First-principles data

| Crystal | Space group | Case | Method | Wave-like tunneling fraction of κL at room temperature from the Boltzmann transport equation with a machine learning potential [%] | Relative contribution of four-phonon processes to the scattering of heat-carrying modes at room temperature, from the Boltzmann transport equation with a machine-learned potential [%] | Phonon MFP at 50% of cumulative κL at room temperature from the Boltzmann transport equation with an MLIP [nm] |
|---|---|---|---|---|---|---|
| KNi2AlO6 | C2/m | temperature: 300 | Boltzmann equation in PET-OMat, on a structure that the potential relaxed and DFT didn't | 2 | 8 | 19.7 |
| Na2SrZnSb2 | Pmc21 | temperature: 300 | Boltzmann equation in PET-MAD, on a structure that the potential relaxed and DFT didn't | 27 | 14 | 6.6 |
| BaGeP2O8 | C2/m | temperature: 300 | Boltzmann equation in PET-MAD, on a structure that the potential relaxed and DFT didn't | 7 | 10 | 8.0 |
| NaTaWS4 | Pmma | temperature: 300 | Boltzmann equation in PET-MAD, on a structure that the potential relaxed and DFT didn't | 1 | 10 | 45.7 |
| K2Ni3Te4 | Fddd | temperature: 300 | Boltzmann equation in PET-OMat, on a structure that the potential relaxed and DFT didn't | 16 | 16 | 9.9 |
| MgZr2I4Cl2 | P-3m1 | temperature: 300 | Boltzmann equation in PET-MAD, on a structure that the potential relaxed and DFT didn't | 1 | 5 | 50.6 |
| CsYBr2F2 | P4/mmm | temperature: 300 | Boltzmann equation in PET-MAD, on a structure that the potential relaxed and DFT didn't | 8 | 18 | 5.2 |
| BeAuScS3 | P63mc | temperature: 300 | Boltzmann equation in PET-OMAD, on a structure that the potential relaxed and DFT didn't | 1 | 10 | 26.7 |